Calculated properties

Formula & Symmetry & System & Functional & Remark & Result \\
\hline
InGaAl3N5 & R3m & +1.5% biaxial strain in the (0001) plane & r²SCAN & without LO-TO splitting & top zone-centre optical mode 845 cm-1 \\
CoMn8 & I4/mmm & on the lattice of CoNi8 & HSE06 & - & theoretical bandgap 0.00 eV \\
CaPd7 & Fm-3m & - & SevenNet-l3i5 (machine-learned potential) & - & volume per atom 16.4 Å^3/atom \\
Cd3Pt4Li & I4/mmm & - & r²SCAN+SOC & doubtful: it includes the strain energy of another functional's geometry & E_form -0.40 eV/atom \\
AgInSe2 & P3m1 & - & r²SCAN & - & lowest zone-center optical phonon frequency (negative if imaginary) 26.01 cm-1 \\
Hf2MoSiC4 & P3m1 & - & PBEsol+DMFT & - & highest long-lived on-site d-electron moment in the paramagnetic (PM) phase 0.194 μB; largest instantaneous d-shell magnetic moment 1.731 μB; QP mass enhancement 1.135 \\
GeSi2 & Imma & at 4 GPa & PET-OMat-S (machine-learned potential) & - & average κ_L at 300 K 48.47 W/mK; lattice thermal conductivity (κ_xx + κ_yy + κ_zz)/3 at 300 K with one isotope per element 54.04 W/mK \\
Rb2Na2Mg3ZnAs4 & Fmm2 & - & BLYP & doubtful & directionally averaged hole effective mass (harmonic mean) 0.564 m0 \\